Computed values

amorphous-phase InGaZnO₄, Ga atom (with a share of the trapped electrons; neighbours O at 1.84, 1.87, 1.90 and 1.91 Å; nearest metal In at 3.07 Å; 2.26 Å from the defect) at an O vacancy (charge 0; the missing O was bonded to 1 In, 1 Ga and 1 Zn; nearest metals In at 1.8 Å, Zn at 1.9 Å, Ga at 2.3 Å, In at 2.9 Å and In at 3.5 Å) by r2SCAN ΔSCF (remark: not checked against measurements; a learned potential made the glass) => core-level Ga 2p binding-energy shift (relative to its element's mean in the defect-free film) 0.34 eV
monoclinic Ga₂O₃, cadmium incorporated on the gallium sublattice (CdGa), charge -1, on the Ga site with 6 O at 1.94 to 2.07 Å, atom: Ga with 6 O at 1.90 to 2.08 Å, 3.1 Å from the defect by HSE06 ΔSCF on r2SCAN geometries (remark: such values missed their lab check, which had only other elements) => core-level Ga 2p binding-energy shift (relative to the same site in the perfect crystal) -0.52 eV, core-level Ga 2p binding-energy shift (relative to the mean over Ga's sites in the perfect crystal) -0.57 eV
amorphous In-Ga-Zn oxide (In:Ga:Zn = 1:3:2), Ga atom (neighbours O at 1.84, 1.84 and 1.90 Å; H at 1.58 Å; nearest metal In at 3.00 Å; 1.58 Å from the defect) at an O vacancy holding one H (charge -1; as H on metal; the missing O was bonded to 2 In and 1 Ga; nearest metals In at 1.4 Å, In at 1.8 Å, Ga at 2.3 Å, Zn at 3.4 Å and Zn at 3.4 Å) by r2SCAN ΔSCF (remark: not checked against measurements; a learned potential made the glass; metals trap two of the electrons, and in HSE06 such forms are almost never as stable as charge +1; without the cell's charged background, about 0.2 eV higher per unit of positive charge) => core-level Ga 2p binding-energy shift (relative to its element's mean in the defect-free film) -0.38 eV